Q: What does r²SCAN ΔSCF give for an O atom (bonded to 1 Ta at 1.97 Å and 2 Hf at 2.02 to 2.32 Å; 2.1 Å into the amorphous HfO2 from the electrode's outer plane) in a stack of amorphous HfO2 film with TaN(001) top and bottom electrodes and 4.8 × 10¹⁴ cm⁻² of extra oxygen (remark: atoms' shifts narrowly missed their lab check; one small model of the interface; the stack has a lower, rebuilt form; the oxide's binding energies are probably too high)?
A: The O 1s BE (vs. E_F, calibrated to one measured line) is 530.61 eV.

Task: estimate the LAK with a full core hole on r²SCAN geometries result for an O atom (neighbours Ga at 2.02 Å (which has 5 O), Ga at 2.08 Å (4 O), In at 2.14 Å (4 O), In at 2.24 Å (5 O)) in a-InGaZnO4 (low density, 5.24 g/cc) (defect-free, quenched sample 3, 1 eV broadening, energy scale calibrated to ZnO's measured peak) (remark: such values missed their lab check; a learned potential made the glass).
Answer: oxygen K-edge XAS onset (0.25 Mb cross-section threshold) 531.27 eV, intensity-weighted mean energy of the O K-edge absorption (528–548 eV) 538.25 eV, O K-edge XANES peak energy (peak 1 of 4) 536.0 eV, absorption peak position E_peak at the O K edge (peak 2 of 4) 538.2 eV, O K-edge XANES peak position (peak 3 of 4) 541.1 eV and energy of the 4th of 4 peaks in the oxygen K-edge X-ray absorption spectrum 545.3 eV